Calculated properties

t-phase Hf₀.₅Zr₀.₅O₂ (space group P42/nmc) with 12.5 cation% La and 6.25 cation% W, stress-free, one quasi-random Hf13Zr13La4W2O64 cell by HSE06 on r2SCAN+rVV10 geometries (remark: not checked against measurements; the tetragonal cell is distorted, and is tetragonal only on average) → highest filled level relative to the polar Pca21 phase's (aligned at the anions) -0.06 eV, lowest empty level relative to the polar Pca21 phase's (aligned at the anions) 0.41 eV